DFT results

## lead dichloride (PbCl<sub>2</sub>), (001) thin film, roughly 9 Å in thickness, outermost Cl sites occupied by Br
DFT-LDA results
E<sub>vac</sub> − E<sub>CBM</sub>: 3.54 eV

## (11-20)-oriented NaBeP surface (space group P-6m2, #187), 9.1-Å-thick slab
HSE12s results
theoretical E<sub>gap</sub>: 1.11 eV

## (1 0 0)-oriented Nb<sub>7</sub>Ru surface (space group I4/mmm, #139), 11.4-Å-thick slab
GGA-PBEsol results
γ<sub>surf</sub>: 2.51 J/m²

## AgHg2AlS4 (space group I-42m), In substituting for Hg, 1 in 8
MACE-MPA-0 (machine-learned potential) results
ΔE<sub>sub</sub>: -0.57 eV